Calculated properties

With TASK, we obtain for O vacancy with added N near the amorphous SiO₂/amorphous InGaZnO₄ interface (model 2) (0.5 Å into the amorphous SiO2 from interface 2) (remark: one site in one model; includes a wider rearrangement of the stack; the same calculation in HSE06 missed its lab check) a Fermi level above the amorphous InGaZnO₄ VBM at which charge states +3 and +2 have equal formation energy of 0.32 eV and a Fermi level above the amorphous InGaZnO₄ VBM at which charge states +2 and 0 have equal formation energy of 0.80 eV.